First-principles data

Task: estimate the PBEsol on HSE06 geometries result for In on Ga's site next to Mg on Ga's site in wurtzite GaN (space group P63mc) (charge 0, spin 1/2, about C1 symmetry, nucleus: Mg with 4 N at 2.03 to 2.05 Å, part of the defect, 2.05 Å from the atom with the most spin) (remark: may not be the lowest state of this charge; the cell is far too small for this state; not a gapped ground state in this method; sensitive to the k-mesh).
Answer: ²⁵Mg NQCC 2.07 MHz and site spin magnetisation (Voronoi-cell integration) 0.002 electrons

Q: What does optB88-vdW//rev-vdW-DF2 give for CH₂CCH₂* → CH₂CCH* + H* on η2-CuAl(001) (Al/Cu-terminated, axis convention b < c < a) (remark: not checked against measurements)?
A: The surface reaction energy ΔE, each adsorbate in its own cell is 0.79 eV.

Q: What does DFT (r2SCAN) give for Sc on Rh's site in RhSi (space group Pnma) (remark: not checked against measurements)?
A: The Sc impurity formation energy, referenced to bulk Sc and bulk Rh is 1.28 eV.

Q: What does DFT (PBEsol) give for zinc blende Al0.67Sc0.33N with Hf on 4.17% of the cation sites and C on 4.17% of the anion sites (stress-free, one quasi-random Al30Sc16Hf2C2N46 cell) (remark: not checked against measurements)?
A: The a-axis length is 4.564 angstrom.

Task: estimate the DFT (r2SCAN) result for an O atom (neighbours Zn at 1.83 Å (which has 3 O), Zn at 1.90 Å (4 O), Zn at 1.98 Å (4 O); 2.98 Å from the defect) at an O vacancy (charge +2; the missing O was bonded to 4 Zn; nearest metals Zn at 1.9 Å, Zn at 2.1 Å, Zn at 2.4 Å, Zn at 3.0 Å and Zn at 3.3 Å) in gallium zinc oxide (amorphous, 1 Ga per 2 Zn) (remark: such values missed their lab check; a learned potential made the glass).
Answer: ¹⁷O quadrupolar coupling constant C_Q -3.29 MHz and asymmetry parameter η of the electric field gradient tensor 0.57

Task: estimate the HISS result for a Si dangling bond (backed by two O and one Ge) near the interface of SiO2 on Ge(001) (1.1 Å into the amorphous SiO2 from interface 2, total charge +1, reaction: Si-H → bare Si + H in a nearby bond) (remark: one path at one site in one model; a route with other bond changes is lower; more than one step, with one saddle converged; the same calculation in HSE06 missed its lab check).
Answer: saddle-point energy relative to the isolated neutral passivated site and a hole at the top of the Ge valence band 2.56 eV

Q: What does LAK on r2SCAN geometries give for a Zn atom (bonded to 4 O; 2.88 Å from the defect) at interstitial H (charge +1; as a hydroxyl; nearest metals Zn at 2.3 Å, Zn at 2.4 Å, In at 2.7 Å, Zn at 2.9 Å and In at 2.9 Å) in indium zinc oxide (amorphous, 2 In per 1 Zn) (remark: such values missed their lab check; a learned potential made the glass)?
A: The ⁶⁷Zn NQCC (C_Q) is -21.7 MHz.

Q: What does HSE06-D3(BJ)//r2SCAN+rVV10 with a ωB97M-V cluster correction give for the etch step (*Si)(*SiH)2SiI + HI(g) → (*Si)(*SiH)SiI2 + *SiH2 (HI breaking the Si-Si chain bond) on Si(110) with a monolayer of H (one on each outermost Si atom) (supercell cross-section 1.25 nm²) (remark: not checked against measurements)?
A: The initial-state adsorption energy Ead (negative for binding) is -0.23 eV and the product energy minus the sum of the isolated reactant energies is 1.73 eV.

Q: What does RPBE//rev-vdW-DF2 give for cleavage of Si₂Cl₆* to 2 SiCl₃* on Si-terminated tetragonal MoSi₂(112) at 4.8 nm⁻² I precoverage (cell cross-section 1.24 nm^2) (remark: the barrier may be too high, as the path starts above the reactants' lowest state; the surface itself rearranges; the layer rearranges into a higher form than its reference, and a lower one may exist; the clean surface's value is doubtful)?
A: The change in transition-state energy from the clean surface, with both energies relative to the gas is 4.14 eV.

Task: estimate the hybrid DFT (HSE06) result for N on O's site next to Ta on Zr's site in monoclinic ZrO2 (space group P21/c) (charge -1, spin 1/2, on the O site with 4 Zr at a mean 2.21 Å, about C1 symmetry, nucleus: Zr with 7 O at 2.05 to 2.29 Å, 3.48 Å from the atom with the most spin) (remark: hardly checked against measurements for such a metal; the isotropic part is numerically unsure by about 3 MHz; the isotropic part lacks core polarization).
Answer: isotropic hyperfine parameter a for zirconium-91 -9.37 MHz

Q: What does optB88-vdW//rev-vdW-DF2 give for the decomposition of surface-bound CH₃CH₂I to surface-bound CH₂CH₂I and H on Ru(0001) with 9.8 coadsorbed CO per nm² (cell cross-section 1.02 nm^2) (remark: not checked against measurements; an adsorbed state may be short-lived)?
A: The surface reaction energy ΔE, each adsorbate in its own cell is 0.85 eV.

Task: estimate the r2SCAN-D4/SMD//B3LYP-D4 result for the aqueous cleavage of the Si-O bond of Si(CF3)(OH)2-OSiH3 (a cluster model of a low-k film or a silane's monolayer) by HF with H3O⁺ (3 further explicit waters, etchant at 1 mol/L, its parts already together, associative path) (remark: this method missed its lab check; in ωB97M-V/SMD it lies below a neighboring minimum, so is no barrier from that side).
Answer: free energy of the hydrogen-transfer transition state TS2 with respect to the isolated reactants at 25 °C 22.9 kJ mol⁻¹